Simulation summary

DFT-r2SCAN gives Na2MgGeS4 in I-4 a volume of 23.8 Å³/atom. DFT-r2SCAN gives orthorhombic Y3Ir2Sn3 in Cmcm a volume of 23.1 Å³/atom. DFT-r2SCAN predicts that monoclinic V7As4 in C2/m has a volume of 14.4 Å³/atom. r²SCAN+rVV10 gives rhombohedral SrCdSbBr in R-3m a volume of 31.8 Å³/atom.